First-principles data

Cs<sub>3</sub>LuAl<sub>2</sub>O<sub>6</sub> [Fdd2] / hybrid DFT (HSE06) / total magnetic moment per atom: 0.0 μB/atom
Y2Ti2O5S2 [I4/mmm] / r2SCAN+rVV10 / total magnetic moment per atom: 0.0 μB/atom
Hf<sub>2</sub>BN [Fd-3m] / DFT (r2SCAN) / total magnetic moment per atom: 0.0 μB/atom
LuCuZnAs<sub>2</sub> [P3m1] / DFT (r2SCAN) / total magnetic moment per atom: 0.0 μB/atom
TlLaF<sub>6</sub> [C2] / DFT (r2SCAN) / total magnetic moment per atom: 0.0 μB/atom
Li2PbF6 [P42/mnm] / HSEsol / total magnetic moment per atom: 0.0 μB/atom
Na2TlCrO4 [I-42m] / r2SCAN+U / total magnetic moment per atom: 0.0 μB/atom
Ca2Fe2O5 [P4/mmm] / r2SCAN+U / total magnetic moment per atom: 0.0 μB/atom
SrCdSiS<sub>4</sub> [Ama2] / r2SCAN+rVV10 / total magnetic moment per atom: 0.0 μB/atom
Cs<sub>2</sub>LiCrI<sub>6</sub> [P-3m1] / r2SCAN+rVV10 / total magnetic moment per atom: 0.0 μB/atom
Ge<sub>2</sub>VO<sub>6</sub> [Pmn2<sub>1</sub>] / r2SCAN+U / total magnetic moment per atom: 0.0 μB/atom
FeTiO<sub>3</sub> [P1] / r2SCAN+U (remark: the magnetic order is undecided) / total magnetic moment per atom: 0.3 μB/atom
Sr<sub>2</sub>TiVO<sub>6</sub> [P4/mmm] / DFT (r2SCAN) / total magnetic moment per atom: 0.0 μB/atom
SrI<sub>2</sub> [R-3m] / r2SCAN+rVV10 / total magnetic moment per atom: 0.0 μB/atom
LiRhPdAs [P4/nmm] / DFT (r2SCAN) (remark: the magnetic order is undecided) / total magnetic moment per atom: 0.0 μB/atom
Na<sub>2</sub>PtAs<sub>2</sub> [Cmcm] / r2SCAN+rVV10 / total magnetic moment per atom: 0.0 μB/atom
Tl<sub>2</sub>Ba<sub>2</sub>O<sub>5</sub> [Ima2] / DFT (r2SCAN) / total magnetic moment per atom: 0.0 μB/atom
Na<sub>2</sub>CrS<sub>2</sub> [Ibam] / DFT (r2SCAN) / total magnetic moment per atom: 0.0 μB/atom
CaLaRu<sub>2</sub>Rh<sub>2</sub> [Imm2] / DFT (r2SCAN) / total magnetic moment per atom: 0.0 μB/atom
K3Sb2Te3 [R3] / r2SCAN+rVV10 / total magnetic moment per atom: 0.0 μB/atom
Ca<sub>9</sub>Ag<sub>5</sub>Si<sub>4</sub> [P4/mmm] / DFT (r2SCAN) / total magnetic moment per atom: 0.0 μB/atom
CaZn(CN)4 [P4/nbm] / DFT (r2SCAN) / total magnetic moment per atom: 0.0 μB/atom
CsCuCl<sub>2</sub> [P3<sub>2</sub>21] / r2SCAN+rVV10 / total magnetic moment per atom: 0.0 μB/atom
LaLuO<sub>3</sub> [P3m1] / DFT (r2SCAN) / total magnetic moment per atom: 0.0 μB/atom